Calculated properties

harmonic transition-state theory on rev-vdW-DF2 gives bond scission in AlH(CH3)2* to give AlH(CH3)* and CH3* on the RhAl(110) slab terminated by Al and Rh and precovered with rhodium at 15.8 atoms/nm² (1.01 nm² cell) (remark: this method missed its lab check on clean surfaces' barriers; a bond is so stretched that an adsorbate may be little more than its pieces; a pose with a barely broken bond is lower; an adsorbed state may be short-lived; the barrier may be far too high, as the top wasn't joined to the reactant; no saddle, as the path falls straight to the products) a log10 of the reverse reaction rate per site in s⁻¹ at unit coverages and 300 °C of 5.3. harmonic transition-state theory on optB88-vdW//rev-vdW-DF2 gives Al(CH3CH(CH2)CH3)(CH3)(ads) → Al(CH3)(ads) + CH3CH(CH2)CH3(ads) on D0₂₃ ZrAl3(110) (Al-terminated) (remark: the same calculation in rev-vdW-DF2 missed its lab check on barriers; no saddle, as the path falls straight to the products) a log10 of the reverse reaction rate per site in s⁻¹ at unit coverages and 300 °C of 10.6. harmonic transition-state theory on r2SCAN+rVV10//rev-vdW-DF2 gives the reaction W(CH3)* → W* + CH3* on Si-terminated tetragonal WSi2(112) precovered with 4.8 CH per nm² (1.24 nm² cell) (remark: the same calculation in rev-vdW-DF2 missed its lab check on clean surfaces' barriers; the layer rearranges into a higher form than its reference, and a lower one may exist; the surface itself rearranges; only an estimate, as no saddle converged) a log10 of the reverse reaction rate per site in s⁻¹ at unit coverages and 300 °C of -3.1. harmonic transition-state theory on r2SCAN+rVV10//rev-vdW-DF2 gives SiH4(a) → SiH3(a) + H(a) on Si-terminated CoSi2(111) predosed to a coverage of 5.4 Co atoms/nm² (1.12 nm² cell) (remark: the same calculation in rev-vdW-DF2 missed its lab check on clean surfaces' barriers; may include the slab's own magnetism; no saddle was found on the path) a log10 of the reverse reaction rate per site in s⁻¹ at unit coverages and 300 °C of 1.8 and a log10 of the reactive sticking coefficient at 300 °C of 0.0. harmonic transition-state theory on rev-vdW-DF2 gives the reaction MoOCl4* + SiI3* → MoOCl3* + SiClI3* on hexagonal MoSi2(10-11) with Si termination (remark: this method missed its lab check on barriers; the surface itself rearranges; the path may rise further; only an estimate, as no saddle converged; further bonds break past the saddle) a log10 of the reverse reaction rate per site in s⁻¹ at unit coverages and 300 °C of 0.7. harmonic transition-state theory on optB88-vdW//rev-vdW-DF2 gives Ir(cyclo[C(CH2CH2)CHCHCHCH])(chd)* → Ir(chd)* + cyclo[C(CH2CH2)CHCHCHCH]* on Ir(100) (chd: 1,3-cyclohexadiene) (remark: the same calculation in rev-vdW-DF2 missed its lab check on barriers) a log10 of the reverse reaction rate per site in s⁻¹ at unit coverages and 300 °C of -0.1. harmonic transition-state theory on rev-vdW-DF2 predicts that the surface reaction O2(a) → 2 O(a) on ruthenium (10-15) precovered with 1.2 dmpd per square nanometre (1.69 nm² cell, dmpd: 2,4-dimethylpentadienyl) (remark: this method missed its lab check on clean surfaces' barriers) has a log10 of the reverse reaction rate per site in s⁻¹ at unit coverages and 300 °C of -17.6. harmonic transition-state theory on RPBE//rev-vdW-DF2 predicts that the reaction Ti(Cp)* → Ti* + (Cp)* on Si/Ti-terminated Ti5Si3(0001) (remark: the program warned about an electronic state) has a log10 of the reverse reaction rate per site in s⁻¹ at unit coverages and 300 °C of 7.0. harmonic transition-state theory on r2SCAN+rVV10//rev-vdW-DF2 predicts that the dissociation step *CCCCC → *CCCC + *C on the (110) facet of CoAl terminated by both Al and Co (remark: the same calculation in rev-vdW-DF2 missed its lab check on barriers; the slab's lower magnetic state isn't used) has a log10 of the reverse reaction rate per site in s⁻¹ at unit coverages and 300 °C of -3.9. harmonic transition-state theory on optB88-vdW//rev-vdW-DF2 predicts that the surface reaction Al(CH3)3F_ads → Al(CH3)2F_ads + CH3_ads over Mo(321) (remark: the same calculation in rev-vdW-DF2 missed its lab check on barriers) has a log10 of the reverse reaction rate per site in s⁻¹ at unit coverages and 300 °C of 2.1. harmonic transition-state theory on r2SCAN+rVV10//rev-vdW-DF2 predicts that surface decomposition of AlHI2* to AlI2* + H* on the Al termination of NiAl(100) (remark: the same calculation in rev-vdW-DF2 missed its lab check on barriers; an adsorbate has partly split) has a log10 of the reverse reaction rate per site in s⁻¹ at unit coverages and 300 °C of 8.7. harmonic transition-state theory on RPBE//rev-vdW-DF2 predicts that the reaction ZrCp2Cl2* → Zr(cyclo[CCHCHCHCH])CpCl2* + H* on Si-terminated ZrSi2(021) (axes c < a < b) (remark: the barrier may be far too high, as the path may not begin at the reactant's lowest pose) has a log10 of the reverse reaction rate per site in s⁻¹ at unit coverages and 300 °C of -4.5 and a log10 of the reactive sticking coefficient at 300 °C of -22.4. harmonic transition-state theory on r2SCAN+rVV10//rev-vdW-DF2 gives the reaction Hf(CH3O)(MeCp)2N* + H* → Hf(MeCp)2N* + CH3OH* on Hf/N-terminated HfN(100) (remark: the same calculation in rev-vdW-DF2 missed its lab check on barriers; an adsorbate's ring lies on the surface, and has nearly left its metal; a much lower path may exist) a log10 of the reverse reaction rate per site in s⁻¹ at unit coverages and 300 °C of 0.7. harmonic transition-state theory on r2SCAN+rVV10//rev-vdW-DF2 predicts that the reaction RhO(MeCp)* → RhO* + (MeCp)* on Rh(100) (remark: the same calculation in rev-vdW-DF2 missed its lab check on barriers) has a log10 of the reverse reaction rate per site in s⁻¹ at unit coverages and 300 °C of 5.1. harmonic transition-state theory on RPBE//rev-vdW-DF2 gives the reaction W(C6H6)2* + O* → W(cyclo[CCHCHCHCHCH])(C6H6)* + OH* on W(110) (remark: an adsorbate's ring lies on the surface, and has nearly left its metal) a log10 of the reverse reaction rate per site in s⁻¹ at unit coverages and 300 °C of -19.0. harmonic transition-state theory on rev-vdW-DF2 gives SiH3SiH2_ad → SiH3_ad + SiH2_ad on O-precovered Mo3Si(110) (Si-term., 5.9 O_ad/nm²) (1.35 nm² cell) (remark: this method missed its lab check on clean surfaces' barriers; the layer rearranges into a higher form than its reference, and a lower one may exist) a log10 of the reverse reaction rate per site in s⁻¹ at unit coverages and 300 °C of 6.6.